Computed values

When a C atom (in C6H5S; bonded to 2 C and S, and to W of the surface) of reacted PhSH (split into C6H5S (on W) and H (on W)) on clean (110) surface of tungsten (at a coverage of 0.88/nm²) is calculated with r2SCAN+rVV10 (remark: other products may be lower), the min. C-C bond distance is 1.44 Å, the largest bonded C–C distance is 1.45 Å, the bond distance R(C–S) is 1.83 Å, the adsorbate–substrate bond distance d(C–W) is 2.16 Å and the height relative to the topmost heavy atom of the surface before adsorption is 2.2 Å.
We ran r2SCAN+rVV10 on a C atom (in C4F6; bonded to 2 C and F; one of 2 alike) of reacted hexafluorobutadiene (inserted into a surface Ge-Si bond) on H-terminated Si0.5Ge0.5(100)-(2×1) (one H per dimer atom) (at a coverage of 0.82/nm²) (remark: one random arrangement of the alloy; other products may be lower) and found that its min. C-C bond distance is 1.34 Å, its largest bonded C–C distance is 1.48 Å, its bond distance R(C–F) is 1.34 Å and its height relative to the topmost heavy atom of the surface before adsorption is 2.3 Å.
When a C atom (in C5H9O2; bonded to 4 C) of reacted tBuCOOH (split into C5H9O2 (on Zr) and H (on O)) on hydroxylated monoclinic ZrO2(-111) surface (4.5 bridging OH/nm²) (at a coverage of 0.75/nm²) is calculated with r2SCAN+rVV10 (remark: other products may be lower), the min. C-C bond distance is 1.52 Å, the largest bonded C–C distance is 1.54 Å and the height relative to the topmost heavy atom of the surface before adsorption is 2.6 Å.
When a C atom (in C10H8Co; bonded to 2 C and Co, and to 2 Co of the surface; one of 2 alike) of reacted CoCp2 (split into C10H8Co (on Co) and 2 × H (on Co)) on bare Co(0001) (coverage 1.19 per nm²) is calculated with r2SCAN+rVV10 (remark: other products may be lower), the min. C-C bond distance is 1.45 Å, the largest bonded C–C distance is 1.46 Å, the bond distance R(C–Co) is 2.13 Å, the closest C–Co contact distance to the surface is 1.95 Å, the longest C–Co bond length to the surface is 2.36 Å and the height relative to the topmost heavy atom of the surface before adsorption is 1.9 Å.
When a C atom (bonded to 2 C and N) of intact adsorbed aniline on bare RuAl (110) substrate (at a coverage of 1.00/nm²) is calculated with r2SCAN+rVV10, the min. C-C bond distance is 1.38 Å, the largest bonded C–C distance is 1.45 Å, the bond distance R(C–N) is 1.43 Å and the height relative to the topmost heavy atom of the surface before adsorption is 2.2 Å.
When a C atom (in C8H13Pt; bonded to 3 C and Pt) of reacted Pt(MeCp)Me3 (split into C8H13Pt (on Si) and CH3 (on Si)) on bare NiSi(010), in the setting Pnma, whose b is the shortest axis (coverage 0.89 per nm²) is calculated with r2SCAN+rVV10 (remark: the thin slab distorts; the surface is metastable, as it has a lower form; other products may be lower), the min. C-C bond distance is 1.42 Å, the largest bonded C–C distance is 1.49 Å, the bond distance R(C–Pt) is 2.42 Å and the height relative to the topmost heavy atom of the surface before adsorption is 4.2 Å.
When a C atom (bonded to 2 C and O, and to Al of the surface) of intact adsorbed acetylacetone (enol) on clean (111) surface of aluminum (at a coverage of 0.91/nm²) is calculated with r2SCAN+rVV10, the min. C-C bond distance is 1.48 Å, the largest bonded C–C distance is 1.51 Å, the bond distance R(C–O) is 1.54 Å, the adsorbate–substrate bond distance d(C–Al) is 2.11 Å and the height relative to the topmost heavy atom of the surface before adsorption is 2.3 Å.